DFT results

Q: What does r2SCAN give for the (110) surface of Ti3Co5B2 (P4/mbm) (terminated by a half layer of Ti, with TiCo2 beneath)?
A: The Ti surface-atom displacement along the outward normal, referenced to the slab center is -0.06 angstrom.